DFT results

Within PBEsol on HSE06 geometries, Si substituting for Hf complexed with Cu in an interstitial position in monoclinic HfO2 (space group #14) (charge +2, spin 1/2, about C1 symmetry, nucleus: Hf with 7 O at 2.08 to 2.21 Å and 1 Cu at 2.74 Å, 2.74 Å from the atom with the most spin) is found to have a N↑ − N↓ in the atom's Voronoi cell of -0.004 electrons.

Pt substituting for Hf in ordered Hf0.5Zr0.5O2 (space group #7) (polar orthorhombic phase, Hf and Zr in alternate (001) planes, charge -3, spin 1/2, about C1 symmetry, nucleus: Zr with 7 O at 2.02 to 2.33 Å and 1 Pt at 2.77 Å, 2.77 Å from the atom with the most spin) was studied in r²SCAN on HSE06 geometries (remark: this charge is never the stable one), where its N↑ − N↓ in the atom's Voronoi cell equals 0.008 electrons.

Within PBEsol on HSE06 geometries, Ag substituting for Si in zinc-blende SiC (3C polytype, charge 0, spin 3/2, about Td symmetry, nucleus: Si with 4 C at 1.88 to 1.89 Å, 5.34 Å from the atom with the most spin, mean of 12 alike) is found to have a N↑ − N↓ in the atom's Voronoi cell of 0.000 electrons.